Compound & Space group & Case & Theory & Result & expt. \\
\hline
triclinic CuS2C2O6F6 & P-1, No. 2 & ε_[010] = -0.5%, uniaxial & r²SCAN+D3(BJ) & net magnetic moment μ 0.1 Bohr magnetons per atom & - \\
trigonal In2NSb & P3m1, No. 156 & - & HSE06 & calculated energy band gap 0.0 eV & - \\
rhombohedral MoZrCN & R3m, No. 160 & at 12 GPa & LDA & density of states N(E) averaged over approximately EF ± 0.2 eV 0.356 states/eV per atom; mean magnitude of the group velocity on the Fermi surface 5.197 10⁵ m/s & - \\
cubic SnGd3O & Pm-3m, No. 221 & - & HSE06 & net magnetic moment μ 4.6 Bohr magnetons per atom & - \\
fcc Ar & - & at 6 GPa & sX-LDA & electron band mass 0.45 m_0 & Ar (solid, Fm-3m) at ambient pressure: electron mass = 0.5 m_e (from Wannier series of Xe impurity, impurity exciton spectra) \\
rhombohedral TiSHCl & R3m, No. 160 & - & rVV10 & E_form -1.2 eV per atom & - \\
tetragonal AgK5O2Se & P4/mmm, No. 123 & ε_[001] = +1%, uniaxial & HSE06 & cell parameter a 5.263 angstrom; length of lattice vector c 9.361 angstrom; volumetric mass density 2.654 g/cm^3; average nearest-neighbor distance 2.537 angstrom; shortest O nearest-neighbour distance 2.017 angstrom; longest O–X distance (X = first-shell neighbor) 2.017 angstrom & - \\
tetragonal ZnPbTe2 & I-42d, No. 122 & - & r2SCAN & directionally averaged hole effective mass (harmonic mean) 0.572 m_0 & - \\